Computed values

According to PBE0-D3(BJ)//ωB97X-D3(BJ), the gas-phase ion-pair formation e⁻ + InMe2(GeH3) → InMe(GeH3)⁺ + CH3⁻ + e⁻ (remark: not checked against measurements) has a thermochemical threshold at 0 K of 8.56 eV.
At the B2GP-PLYP-D3(BJ)//ωB97X-D3(BJ) level, the gas-phase dissociative electron attachment e⁻ + Zr(NH2)4 → Zr(NH2)3 + NH2⁻ (remark: not checked against measurements) shows a thermochemical threshold at 0 K of 3.61 eV.
According to CCSD(T)//ωB97X-D3(BJ), O⁻ production by DEA to gas-phase TaOF with TaF as the neutral fragment (remark: not checked against measurements; spin-contaminated) has a thermochemical threshold at 0 K of 6.43 eV.
According to ωB97M-V//ωB97X-D3(BJ), F⁻ production by DEA to gas-phase YOF with YO as the neutral fragment (remark: not checked against measurements) has a thermochemical threshold at 0 K of 2.66 eV.
At the ωB97M-V//ωB97X-D3(BJ) level, the gas-phase dissociative ionization e⁻ + GeMe2F → GeMeF⁺ + CH3 + 2 e⁻ (remark: not checked against measurements) shows a thermochemical threshold at 0 K of 10.60 eV.
At the r2SCAN-D4//ωB97X-D3(BJ) level, the gas-phase dissociative ionization e⁻ + HNEt2 → CH3CHNHCH2CH3⁺ + H + 2 e⁻ (parent molecule: diethylamine) shows a thermochemical threshold at 0 K of 8.96 eV.
At the ωB97M-V//ωB97X-D3(BJ) level, the electron-induced loss of a singly charged bromine cation from gas-phase MoBr(CO)3 leaving neutral Mo(CO)3 and 2 free electrons (remark: not checked against measurements) shows a thermochemical threshold at 0 K of 14.83 eV.
At the B2GP-PLYP-D3(BJ)//ωB97X-D3(BJ) level, the gas-phase dissociative electron attachment e⁻ + Si(OEt)3 → Si(OEt)2⁻ + OEt (remark: not checked against measurements; a structure keeps a stray imaginary mode) shows a thermochemical threshold at 0 K of 3.13 eV.
According to PBE0-D3(BJ)//ωB97X-D3(BJ), the gas-phase ion-pair formation e⁻ + GeCl4(NMe3) → GeCl3(NMe3)⁺ + Cl⁻ + e⁻ (remark: not checked against measurements) has a thermochemical threshold at 0 K of 5.60 eV.
At the r2SCAN-D4//ωB97X-D3(BJ) level, the gas-phase ion-pair formation e⁻ + Ru(PhEt)(C4H6) → Ru(PhEt)⁻ + 1,3-C4H6⁺ + e⁻ (PhEt: ethylbenzene, ligand: butadiene) (remark: not checked against measurements) shows a thermochemical threshold at 0 K of 11.65 eV.
According to CCSD(T)//ωB97X-D3(BJ), the electron-induced loss of a singly charged hydrogen cation from gas-phase IrO2H leaving neutral IrO2 and 2 free electrons (remark: not checked against measurements; some of this molecule's thresholds have a large triples correction) has a thermochemical threshold at 0 K of 17.12 eV.
At the ωB97M-V//ωB97X-D3(BJ) level, the gas-phase dissociative ionization e⁻ + GeCp2 → GeCp + Cp⁺ + 2 e⁻ (remark: not checked against measurements) shows a thermochemical threshold at 0 K of 11.08 eV.
According to B2GP-PLYP-D3(BJ)//ωB97X-D3(BJ), the gas-phase ion-pair formation e⁻ + GaH2(NEt2) → GaH2⁻ + NEt2⁺ (rearranged) + e⁻ (remark: not checked against measurements) has a thermochemical threshold at 0 K of 7.48 eV.
According to r2SCAN-D4//ωB97X-D3(BJ), electron-attachment-induced CO loss from gas-phase BH2(CO) giving BH2⁻ (remark: not checked against measurements; a ground state's spin is unsure) has a thermochemical threshold at 0 K of 2.12 eV.
According to PBE0-D3(BJ)//ωB97X-D3(BJ), the gas-phase dissociative ionization e⁻ + Zn(CF3) → Zn⁺ + CF3 + 2 e⁻ (remark: not checked against measurements) has a thermochemical threshold at 0 K of 9.98 eV.
According to r2SCAN-D4//ωB97X-D3(BJ), the gas-phase dissociative electron attachment e⁻ + CH3CF2 → CH2=CF2 + H⁻ (parent molecule: 1,1-difluoroethyl radical) (remark: not checked against measurements) has a thermochemical threshold at 0 K of 1.17 eV.
At the CCSD(T)//ωB97X-D3(BJ) level, F⁻ formation from gaseous SiHF2Br by electron-induced ion-pair dissociation, leaving SiHFBr⁺ (remark: not checked against measurements) shows a thermochemical threshold at 0 K of 11.36 eV.
At the ωB97M-V//ωB97X-D3(BJ) level, the electron-induced loss of a singly charged bromine cation from gas-phase WBr3 leaving neutral WBr2 and 2 free electrons (remark: not checked against measurements) shows a thermochemical threshold at 0 K of 15.43 eV.
According to B2GP-PLYP-D3(BJ)//ωB97X-D3(BJ), the electron-induced loss of a singly charged hydrogen cation from gas-phase CHFBrI leaving neutral CFBrI and 2 free electrons (remark: this method's mean absolute error is over its lab check's limit) has a thermochemical threshold at 0 K of 17.54 eV.
According to CCSD(T)//ωB97X-D3(BJ), H⁻ production by DEA to gas-phase ZrH2F2 with ZrHF2 as the neutral fragment (remark: not checked against measurements) has a thermochemical threshold at 0 K of 2.43 eV.
At the CCSD(T)//ωB97X-D3(BJ) level, the gas-phase dissociative electron attachment e⁻ + Ga(allyl)Me2 → Ga(allyl)Me⁻ + CH3 (remark: not checked against measurements) shows a thermochemical threshold at 0 K of 1.87 eV.
According to B2GP-PLYP-D3(BJ)//ωB97X-D3(BJ), the gas-phase dissociative ionization e⁻ + BCl2(NMe3) → BCl(NMe3) + Cl⁺ + 2 e⁻ (remark: not checked against measurements) has a thermochemical threshold at 0 K of 17.30 eV.
According to CCSD(T)//ωB97X-D3(BJ), the EI fragmentation IrI(CO)2 + e⁻ → [CO]⁺ + IrI(CO) + 2e⁻ (gas phase) (remark: not checked against measurements; includes a large, rough spin-orbit shift; a ground state's spin is unsure) has a thermochemical threshold at 0 K of 16.56 eV.
According to r2SCAN-D4//ωB97X-D3(BJ), the gas-phase dissociative ionization e⁻ + AlCpH2 → AlH2⁺ + Cp + 2 e⁻ (remark: not checked against measurements) has a thermochemical threshold at 0 K of 10.53 eV.